Calculated properties

cesium copper zinc selenide (CsCuZn2Se3) [No. 17]
functional: DFT-r2SCAN
net magnetic moment: 0.00 μB per atom

Li2CaTa2O7 [Cmcm]
functional: DFT-r2SCAN
formation energy: -3.04 eV per atom

potassium barium bismuth phosphide (KBa4BiP2) [No. 15], NSP calculation
functional: r2SCAN+rVV10
calculated band gap: 1.22 eV

AgBiOS [No. 129]
functional: DFT-PBE
formation energy: -0.61 eV per atom

KH4F5 [No. 89]
functional: G0W0 with the Bethe-Salpeter equation (from r2SCAN)
remark: estimated for the indirect exciton, with the direct one at 10.86 eV
calculated optical gap by G0W0 and the Bethe-Salpeter equation: 10.72 eV

manganese molybdenum oxide (Mn2MoO4) [No. 227]
functional: r2SCAN+U
volume: 12.2 Å³ per atom

Ba(OH)2·2H2O [Pm]
functional: r2SCAN+rVV10
formation energy: -1.47 eV per atom

LiRhIrGa4 [P4/mmm]
functional: DFT-r2SCAN
net magnetic moment: 0.00 μB per atom

calcium manganese oxide (Ca2MnO3) [No. 12]
functional: r2SCAN+U
net magnetic moment: 0.00 μB per atom

Li2SiH6 [No. 136]
functional: DFT-r2SCAN
formation energy: -0.17 eV per atom

NaMnCr3S6 [C2]
functional: DFT-HSE06
largest atomic moment: 4.50 μB
magnetisation: 0.82 T
lead of parallel spins over the best other order: 12 meV per magnetic atom

iron beryllium germanide (Fe3Be2Ge) [No. 164], NSP calculation
functional: DFT-r2SCAN
volume: 9.7 Å³ per atom